According to GGA-PBEsol, the band of the antisymmetric C-H stretch of CH2 bonded to two C (mixed with the antisymmetric C-H stretch of CH3 bonded to C; antisymmetric C-H stretch of CH2 bonded to C and Si; one mode per cell) at the reacting site after the step O-H* + Si(nPr)(OMe)3 → O-Si(nPr)(OMe)2* + MeOH on α-cristobalite SiO2(101) slab bearing 4.9 single silanols (≡Si-OH) per square nanometer of surface (lateral cell size 1.6 nm²) (remark: the product may have lower forms) has an average bond length for the stretching mode of 1.105 Å.